Simulation summary

* Mn at the Σ9 (114)[1-10] symmetric tilt grain boundary in fcc Cu, substituting on the most open Cu site, one solute atom per 1.08 nm²: r2SCAN (remark: this method missed its lab check) impurity segregation energy with respect to the substitutional position in bulk Cu (negative = attractive) -0.29 eV